Simulation summary

MS0 predicts that Ga2Al3N3P2 in R3m has a volume of 14.2 Å³ per atom.
PBEsol gives VFe2Al in Fm-3m (-0.5% biaxial strain in the (001) plane) a density of states within about 0.2 eV of the Fermi level of 0.105 states/eV per atom, an energy relative to the unstrained cell of 0.905 meV/atom and a mean in-plane stress, positive in tension of -2.516 GPa.
r2SCAN0 predicts that Al5P2As3 in Imm2 has a computed smallest direct gap of 2.896 eV.
HSE06 gives palmierite-type Sr$_3$V$_2$O$_8$ (biaxially strained by +3% in the (0001) plane) a mean electron mass of 1.86 electron masses.